With HSE06@PBE, we obtain for monoclinic SnGeSeTe (space group Pm, #6) (applied [100]–[010] shear of +1.8%) a calculated lowest direct bandgap of 0.982 eV.

Calculations on O2-type LCO ((0001) in-plane biaxial strain of -0.75%) with PBEsol yield a lowest optical phonon frequency at Γ (imaginary shown as negative) of 68.96 cm⁻¹.

With LDA, we obtain for hexagonal tungsten sulfoselenide (space group P-6m2, #187) ((0001) biaxial strain, ε∥ = +2.4%, ε⊥ = 0) an electron effective mass of 0.42 mₑ.

Calculations on NiCu2Al (space group F-43m) (at 3 GPa) with PBEsol (remark: without LO-TO splitting) yield a highest phonon wavenumber at q = 0 (without LO–TO splitting) of 325 cm⁻¹.